Simulation summary

Formula; Space group; System; experiment; Method; Remark; Result
SrPdAuAsBi; P4/nmm; -; -; hybrid DFT (HSE06); -; calculated energy band gap 0.00 eV
HfTiCrIr; I4/mmm; -; -; DFT (r2SCAN); doubtful; "ν (Hill average) 0.288; vL (polycrystal) 4.784 km s⁻¹; polycrystalline transverse sound velocity 2.610 km s⁻¹; elastic-constant Debye temperature TD 345.5 K"
HfO2; Pmn21; -; HfO2 (phase not stated): formation enthalpy -266 kcal/mol, or -3.84 eV/atom (298 K); hybrid DFT (HSE06); -; ΔEf -3.71 eV/atom
TaW3S4Se4; Pm; Nb dopant on a W site (site 3 of 3), 1 in 6; -; optB88-vdW; doubtful: it includes the strain energy of another functional's geometry; substitution energy -0.90 eV
Sc2MnRh3; P-3m1; -; -; hybrid DFT (HSE06); -; calculated energy band gap 0.00 eV
In2GeO; Fdd2; -; -; hybrid DFT (HSE06); doubtful: the average over energy may be far from the value at the Fermi level itself, and can even change the other way; density of states within about 0.4 eV of the Fermi energy 0.097 states/eV per atom
Y6Sb2As3Te; P-1; Mo dopant on a Sb site, 1 in 6; -; PBEsol+DMFT; -; "maximum long-time d-shell magnetic moment in the paramagnetic phase 1.070 μ_B; largest instantaneous d-electron local moment 2.071 μ_B"
Ba2CuO3; Immm; Ru substituting for Cu, 1 in 5; -; DFT (PBEsol); -; substitution energy 0.24 eV
Hf5BN4; I4/m; C substituting for N, 1 in 12; -; r2SCAN+D3(BJ); -; density of states within about 0.4 eV of the Fermi energy 0.219 states/eV per atom
YScHf2P4; P2/m; -; -; DFT (r2SCAN); -; "a 6.531 Å; lattice constant b 3.777 Å; length of lattice vector c 6.590 Å"
K2InGaS4; Pc; -; -; hybrid DFT (HSE06); -; calculated energy band gap 3.44 eV
ZrAu2Al; P63/mmc; (10-10) face, 3.8 Å film; -; PET-OMat-S (machine-learned potential); -; surface energy σ 1.52 J/m2
Ta3Nb2V2N7; P3m1; -; -; DFT (PBEsol); -; "G_VRH 243.7 GPa; VRH Young's modulus 592.3 GPa; stiffness matrix element C11 634.8 GPa; stiffness matrix element C12 206.0 GPa; stiffness matrix element C13 150.9 GPa"
Na2LiCoH6; -; (110) film, about 7 Å thick, with Cl for the outermost H; -; mTASK; doubtful: the cell's symmetry or starting geometry may have kept it from a lower structure; density of states within about 0.2 eV of the Fermi energy 0.199 states/eV per atom
TaSnS4; C2/m; -; -; DFT-LDA; doubtful: it includes the strain energy of another functional's geometry; ΔEf -0.77 eV/atom
Sn3Se4; C2/m; (110) face, 3.8 Å film; -; DFT (r2SCAN); -; ionisation energy 5.27 eV
Ca2Ni2GaC; Immm; neutral Ga-on-Ca antisite defect, 24-atom cell, from the pure elements; -; DFT (PBEsol); -; formation energy 1.84 eV
Ti6C2O; P42/mnm; -; -; DFT (r2SCAN); -; density of states within about 0.4 eV of the Fermi energy 0.524 states/eV per atom
CoTe; P4/nmm; Au substituting for Co, 1 in 16; -; DFT (r2SCAN); -; density of states within about 0.4 eV of the Fermi energy 0.839 states/eV per atom
CoNiCuAl; F-43m; Ge dopant on an Al site, 1 in 8; -; PET-MAD-S 1.6 (machine-learned potential); -; substitution energy 0.43 eV
Sb4O5Br2; P21/c; neutral missing Br atom, 44-atom cell; -; DFT (r2SCAN); -; "total spin moment ms of the cell 1 μ_B; maximum local spin moment 0.146 μ_B"
Ag3AsS4; Pmn21; Ir substituting for As, 1 in 4; -; DFT-LDA; -; calculated E_LUMO − E_HOMO 0.187 eV
Hf6NiSe2; P31m; neutral H interstitial, 27-atom cell, from the pure elements; -; DFT (r2SCAN); -; formation energy -0.21 eV
RaCoO6At; P312; neutral interstitial At, 27-atom cell; -; DFT (PBEsol); doubtful: the moment doesn't fit the electron count, so bands are partly filled on this k-mesh; "total spin moment ms of the cell 0.626 μ_B; maximum local spin moment 0.078 μ_B"